Within DFT-HSE06, Si on Hf's site next to Sn on Hf's site in monoclinic HfO2 in P21/c (in its lowest form at each charge) (remark: the supercell may bias an open shell's anisotropy; not checked against measurements) is found to have an algebraically smallest eigenvalue of P_ij, the elastic dipole tensor, in the +1 charge state with E_F at the valence-band edge (positive if the crystal expands) of -7.4 eV, an elastic dipole P_mid (intermediate eigenvalue, positive for outward expansion of the crystal), charge +1, E_F = VBM of 6.9 eV and a highest elastic dipole principal value for the defect with charge +1, Fermi level at the top of the valence band (expansion positive) of 13.1 eV.